First-principles data

Ce2SeH4 (R-3m); r2SCAN; mean atomic volume: 14.5 A^3/atom
Ru3Mo4 (I4/mmm); r2SCAN; mean atomic volume: 15.0 A^3/atom
MoPt3 (Pm-3m), +1.5% biaxial strain in the (001) plane; HSE06; mean atomic volume: 15.5 A^3/atom
CoPtNi₂Si₄ (Pm), ε_[100] = -1%, uniaxial; PET-OMat-S (machine-learned potential); mean atomic volume: 12.8 A^3/atom